Computed values

1. B2InMn2 [Cmmm, No. 65]: PBEsol crystal density 8.031 g/cm^3, mean NN distance 2.062 Å, lattice constant a 2.863 Å, cell length b 12.41 Å, cell length c 2.866 Å, average distance from the In site to its 2 nearest neighbors 2.617 Å
2. MoNb [Cmmm, No. 65]: LDA volume 15.9 Å³ per atom